Calculated properties

With PBEsol+D3(BJ), we obtain for monoclinic ordered Ga0.5Al0.5P in Cm, monoclinic a hole conductivity effective mass (directional harmonic mean) of 0.339 mₑ. With PET-MAD-S 1.6 (machine-learned potential), we obtain for orthorhombic ordered Al0.5InGa0.5AsBi in Pmm2, orthorhombic (remark: without LO-TO splitting) a highest optical phonon frequency at Γ of 307 1/cm.